First-principles data

compound & system & theory & Mo–O(ligand carboxyl) bond distance (mean) [Å] & average Mo–O(oxo) bond length [Å] & mean Mo–O(water) bond distance [Å] & no. of H-bonds donated to outer H₂O & number of hydrogen bonds donated to the solute by outer-shell water molecules \\
\hline
aqueous [MoO2(C3H2O4)(C3H3O4)(H2O)]⁻ & octahedral, singlet, ligand bound by 3 carboxyl O, protonated at carboxyl O; ligand, in any protonation state: malonate & B3LYP-D4/C-PCM with 12 explicit outer waters & 2.030 & 1.707 & 2.310 & 1 & 7 \\